CsIn5Bi2 in P3m1 was studied in r2SCAN+SOC (remark: doubtful), where its electronic density of states near the Fermi level (within about 0.2 eV) equals 0.530 states/eV per atom.
Within rMS-RPBEl, HfZr2TaN4 in P2/m is found to have a computed band-gap energy of 0.0 eV.